Calculated properties

* aqueous hydrolysis of the silicon–nitrogen bond by H2O in silicon nitride modeled as the Si(OH)3-NHSiF3 cluster, pure water, 3 explicit water molecules added, via the associative pathway: ωB97M-V/SMD//B3LYP-D4 (remark: this method missed its lab check) electronic energy ΔE of the prereaction complex referenced to the free reactants -43.4 kJ/mol, relative electronic energy of TS1 (Si–O formation and 2 H transfers, separated reactants taken as zero) 20.6 kJ/mol, electronic energy change on forming the intermediate adduct from the isolated reactants 14.6 kJ/mol, ΔE(TS2, Si–N cleavage + H transfer) vs. separated reactants 25.5 kJ/mol, ΔE_elec of the product complex vs. separated reactants -65.5 kJ/mol
* a-SiO2 after densification, one Ar atom, at the bottleneck of one simulation cell, within a ring of 7 Si and 7 O, centered 1.83 Å from the nearest atom of the unperturbed glass, shortest contact Ar···O 2.43 Å: PBE0-D3(BJ) on r2SCAN+rVV10 geometries (remark: not checked against measurements; the glass is a bond-switching model) ETS − E_gas for permeation (TS: highest point of the easiest path through the glass, gas: free-gas reference state) 3.15 eV, diffusion activation energy ED (maximum along the most favourable pathway through the glass, measured from the most stable site) 2.79 eV
* copper dialuminide [I4/mcm, #140], Zr substituting for Cu in an off-center position: PBEsol + defect scattering theory (remark: not checked against measurements; a host atom left its site as it relaxed; may depend on the cell's size) isotropic average of the dilute-limit defect resistivity per at.% 15.0 μΩ cm per at.%
* otherwise H-covered Si(001) with a (2×1) reconstruction, reaction GeH4(g) → GeH3* + H* (dissociative adsorption) at the two atoms of one dimer (bare Ge and bare Ge), 2.36 nm² slab cell: ωB97M-V//r2SCAN+rVV10 with a CCSD(T) cluster correction (remark: not checked against measurements) binding energy before reaction (negative if bound) -0.31 eV, E(product) − E(separated reactants) -2.04 eV
* amorphous In-Zn-O with In:Zn = 2:1, Zn atom (bonded to 4 O; 3.42 Å from the defect) at an O vacancy (charge 0; the missing O was bonded to 3 In; nearest metals In at 1.4 Å, In at 2.1 Å, In at 2.4 Å, In at 3.3 Å and In at 3.3 Å): r2SCAN (remark: such values missed their lab check; a learned potential made the glass) nuclear quadrupole coupling constant C_Q of ⁶⁷Zn 25.3 MHz, EFG tensor asymmetry 0.66
* amorphous phase of In-Ga-Zn-O with 1:2:1 cation stoichiometry, O atom (bonded to 2 Ga and 1 Zn; 2.87 Å from the defect) at an O vacancy holding one H (charge +1; as H on metal; the missing O was bonded to 3 Ga; nearest metals Ga at 1.9 Å, Ga at 2.3 Å, Ga at 2.3 Å, Zn at 2.5 Å and Ga at 3.4 Å): r2SCAN (remark: such values missed their lab check; a learned potential made the glass) NQCC C_Q for ¹⁷O 4.56 MHz, EFG tensor asymmetry 0.49
* NiSi [Pnma], free-standing 1.26 nm diameter [001] nanowire, 58 atoms per repeat, as Ni29Si29: r2SCAN N_broken/N_bulk for bonds no longer than 2.72 Å in the ideal cut 19 %, undercoordinated atom fraction (as cut, before relaxation) 53 %
* Si(110) with one H on each top Si atom, etch step (*Si)(*SiH)2SiCl + Cl(g) → (*SiH)2SiCl2 + *Si• (Cl• breaking the Si-Si back bond), lateral cell area of 1.25 nm²: HSE06-D3(BJ)//r2SCAN+rVV10 with a CCSD(T) cluster correction (remark: not checked against measurements; without the halogen atom's spin-orbit coupling) energy of the product relative to the separated reactants -1.51 eV
* alpha-calcium fluoride, point defect Cl_i: r2SCAN with HSE06 band edges (remark: a lower state may be missing) maximum stable charge state, q_max 1 e, lowest stable defect charge state -1 e
* free-standing (101) slab of polar orthorhombic (Pca21) ZrO2 with 8 cation layers, top and bottom surfaces each losing 3 O per 37 Å² cell and gaining 2 F per O lost, polar direction c: one-shot HSE06 on r2SCAN+rVV10 orbitals and geometries (remark: not checked against measurements; includes the effect of the field from its faces' net charge; it may have no barrier to the lower form; only metastable) excess energy normalised to surface area, averaged over both sides, taking the crystal and free HF and H2O at 0 K as zero -0.773 J/m^2, energy with respect to the bulk monoclinic (P21/c) phase and isolated HF and H2O molecules at 0 K -161.3 meV per cation, substitution energy per O replaced with 2 F, relative to the clean slab, with HF as reactant and H2O as by-product (negative if exothermic) -1.970 eV
* hydroxylated monoclinic HfO2(-111) surface (2.3 terminal OH/nm², 2.3 bridging OH/nm²), F atom (in F5W; bonded to W; F-W 1.84 Å) of the adsorbed product of the step O-H* + WF6 → O-WF5* + HF, θ = 0.76 nm⁻²: HSE06 ΔSCF on r2SCAN+rVV10 geometries (remark: not checked against measurements; the product may have lower forms) ΔEB(F 1s) relative to W-bonded F in WF6 gas -3.22 eV
* V_O near the a-HfO2/a-In2O3 interface, 0.3 Å into the amorphous In2O3 from interface 2, total charge 0, reaction: the O vacancy + H2 → 2 H on its cations: HISS + transition-state theory with a kT/h prefactor (remark: one path at one site in one model; not checked against measurements) zero-point-corrected log10 of the reverse reaction rate in s⁻¹ at 125 °C -0.8, zero-point-corrected log10 of the reverse reaction rate in s⁻¹ at 400 °C 5.0
* a shorted capacitor of polar (Pca21) ZrO2 (001) between Si-ended CoSi2(001) electrodes, 8 cation planes thick, fluorite-type CoSi2 strained to fit the film, abrupt single-domain model, polarization counted from cubic fluorite: r2SCAN+rVV10 (remark: not checked against measurements) minimum in-plane principal strain applied to the electrode to match the film (positive for tension) -4.7 %, maximum principal strain of the electrode matched to the film (tensile positive) -0.7 %
* intact Ga–O bond near the amorphous HfO2/amorphous InGaZnO4 interface, 1.4 Å into the amorphous InGaZnO4 from interface 1, total charge 0, reaction: among the atoms of Ga-O + HF, a step that breaks Ga-O, In-O, In-O, In-O, In-F, In-O, In-O, Zn-O, Zn-O, O-Hf, O-Hf and Hf-O and forms Ga-F, Ga-O, Ga-O, Ga-O, In-O, In-O, In-O, In-O, Zn-O, O-Hf, Hf-O, Hf-O and Hf-H: r2SCAN+rVV10 + transition-state theory with a kT/h prefactor (remark: one path at one site in one model; a more direct path may be much lower; may include a change elsewhere in the stack; not checked against measurements) log10 kf (kf in s⁻¹, ZPE-corrected) at 125 °C -3.9, log10 kf (kf in s⁻¹, ZPE-corrected) at 400 °C 3.2, zero-point-corrected log10 of the reverse reaction rate in s⁻¹ at 125 °C 10.6, zero-point-corrected log10 of the reverse reaction rate in s⁻¹ at 400 °C 11.8
* anatase (titanium dioxide), point defect Sn_Ti, +1 charge state, S = 1/2, near-C2v symmetry: PBEsol on HSE06 geometries sum of O atomic spin populations 1.06 electrons, sum of Sn atomic spin populations 0.00 electrons, sum of Ti atomic spin populations -0.06 electrons
* additional H adatom on Mo(110) already carrying 9.1 H atoms/nm², simulation cell of 1.75 nm² in the surface plane: rev-vdW-DF2 net Bader charge of the adsorbate -0.44 e, ΔΦ (after minus before adsorption) 0.01 eV, highest-frequency harmonic mode of the adsorbate 1247 cm-1
* gas-phase reaction In(iPr)3 → InH(iPr)2 + propene: PBE0-D3(BJ) size of the imaginary frequency along the reaction coordinate at the transition state 918 cm-1, transition-state C-H bond length (bond being broken) 1.654 Å, transition-state In-C bond length (bond being broken) 2.402 Å, forming In-H bond length in the transition state 1.883 Å
* Ni_2 cluster on monolayer WS2, lowest in energy among the flat-lying isomers: r2SCAN+rVV10 d_min(Ni-Ni) in the cluster 3.11 Å, nearest-neighbour distance to surface S 2.07 Å, Q_Bader of the cluster 0.71 e, Hirshfeld net spin population N↑ − N↓ of the cluster 0.0 Bohr magnetons, energy to detach the cluster from the support with its shape held frozen (positive if bound) 5.13 eV
* the aqueous cleavage of the Si-O bond of SiF3-OSi(OH)3 (a cluster model of SiO2) by F⁻, 3 further explicit waters, etchant at 1 mol/L, associative path: LC-ωPBE-D3(BJ)/SMD//B3LYP-D4 (remark: this method missed its lab check) maximum Gibbs energy rise from the reactants or any minimum to a later transition state at 25 °C 37.9 kJ/mol, log10 of the pseudo-first-order Eyring rate constant per bond in s⁻¹ at 25 °C and 1 mol/L etchant 6.2
* reactant complex of the gas-phase reaction Si(CH3)3(N(CH3)2) + B(OH)(OSiH3)2 → Si(CH3)3(OB(OSiH3)2) + HN(CH3)2, singlet; second reactant: a molecular model of boron's hydroxyl; surface modeled: silica: r2SCAN-D4//ωB97X-D3(BJ) (remark: not checked against measurements) relative enthalpy at 298 K (vs. separated reactants) -45.0 kJ/mol
* low-density amorphous InGaZnO4 (5.24 g/cm³), In atom (with a share of the trapped electrons; neighbours O at 2.11, 2.12 and 2.18 Å; nearest metal In at 2.67 Å; 2.66 Å from the defect) at interstitial H (charge -1; as a hydroxyl; nearest metals Ga at 2.6 Å, In at 2.7 Å, In at 2.7 Å, In at 2.9 Å and Zn at 3.0 Å): r2SCAN ΔSCF (remark: not checked against measurements; a learned potential made the glass; metals trap two of the electrons, and in HSE06 such forms are almost never as stable as charge +1; includes a lasting rearrangement of the glass; without the cell's charged background, about 0.2 eV higher per unit of positive charge) ΔBE(In 3d) relative to the In mean in the defect-free film -0.14 eV
* aqueous conversion of [CoF3(H2O)2]⁻ (trigonal bipyramidal, quartet) to [CoF3(H2O)3]⁻ (octahedral, quartet), liquid water as the balancing species: PBE0-D3(BJ)/SMD//B3LYP-D4 with no outer waters (remark: not checked against measurements) ΔG⦵ at 25 °C 21.0 kJ/mol
* bare TiN(100), adsorbed product of the step RuO4 → RuO3* + O*, coverage 0.86 per nm²: r2SCAN on r2SCAN+rVV10 geometries (remark: may be in another magnetic state; the product may have lower forms) Φ_(surface+adsorbate) 4.82 eV
* single Co adatom on the Pd(111) surface: transition-state theory on PBEsol (remark: the same calculation in r2SCAN+rVV10 missed its lab check on barriers; only a scale, as the barrier is under 3 kT) single-path hopping rate in the most favorable direction at 400 °C 1.7e+11 s⁻¹
* conversion of IrH(PF3)4(g) + AlH(CH3)2(g) into IrAl(s) + 4 PF3(g) + 2 CH4(g): ωB97M(2) with measured sublimation enthalpies and rev-vdW-DF2's formation energy of the solid (remark: the same calculation in ωB97M-V missed its lab check) ΔH(298 K) of reaction -0.33 eV
* polar orthorhombic (Pca21) ZrO2 with Ce on 12.5% of the cation sites, with the dopants filling adjacent cation planes in turn, normal to the polar phase's a axis, stress-free, Zr28Ce4O64 cell, uniform polarization reversal with oxygen crossing the cation planes, through Pbcm: r2SCAN+rVV10 (remark: not checked against measurements) ferroelectric switching energy barrier 124.2 meV per formula unit, energy difference between the reversed and initial states at fixed dopant positions 0.0 meV per formula unit, half the switched polarization along c 67.9 μC/cm2
* S substituting for Ti at the coincidence interface of C54 TiSi2(001) with bcc Ta(110), substituting for Ti 0.5 Å from the interface plane, one solute atom per 1.18 nm², matched at 6:15 surface cells, rotated by 10.7°, Ta strained by 1.6% and 0.2%, with a the shortest axis and c the longest: r2SCAN (remark: not checked against measurements; an idealized interface, with no sites tried inside the Ta; the solute relaxes over 1 Å off that site) solute segregation energy, referenced to a substitutional site in bulk TiSi2 (negative values favour segregation) -2.86 eV
* ionizing electron–YCl2(SH) collision producing YCl2 + SH⁺ + 2e in the gas phase: CCSD(T)//ωB97X-D3(BJ) (remark: not checked against measurements) reaction threshold energy from thermochemistry at 0 K 14.38 eV
* slab model of the monoclinic HfO2 (-111) surface (P21/c, free-standing, 6 cation layers), bare slab, 2 Al_Hf + 1 V_O per 44 Å² cell, Al in the topmost cation layer: PBEsol on r2SCAN+rVV10 geometries (remark: not checked against measurements) energy of solution with corundum consumed and monoclinic HfO2 released 0.862 eV per Al, E_vac offset change vs. undoped film (dopant-side face − far face) 0.16 eV
* the gas-phase reaction WO2(NEt2)2 → WO2(NEt2) + NEt2: a collision-limit estimate on ωB97M(2)//PBE0-D3(BJ) (remark: not checked against measurements) log10 of an upper bound on the high-pressure rate constant in s⁻¹ at 200 °C -20.6, log10 of an upper bound on the high-pressure rate constant in s⁻¹ at 300 °C -13.4, log10 of an upper bound on the high-pressure rate constant in s⁻¹ at 400 °C -8.3
* 4H-silicon carbide, vanadium atom occupying a carbon lattice site, 4H polytype, V displaced from the quasi-cubic C site into a vacancy-interstitial-like configuration, q = +3, defect density 1e20 cm^-3, without phonon-carrier scattering: HSE06 (partly with r2SCAN force constants) + T-matrix and Boltzmann transport (remark: the same calculation in r2SCAN missed its lab check on dopants that give free carriers; the defect's scattering is probably a little low; from a small supercell, whose images affect the defect strongly) κL (⊥ c, 300 K) 157 W/m-K, κL ∥ c at room temperature 146 W/m-K
* amorphous In-Ga-O with In:Ga = 3:1, O atom (bonded to 3 In and 1 Ga; 2.93 Å from the defect) at an O vacancy holding one H (charge +1; as H on metal; the missing O was bonded to 2 In and 1 Ga; nearest metals Ga at 1.8 Å, In at 2.6 Å, In at 2.6 Å, Ga at 2.9 Å and In at 3.6 Å): HSE06 on r2SCAN geometries (remark: such values missed their lab check; a learned potential made the glass) NQCC C_Q for ¹⁷O 5.10 MHz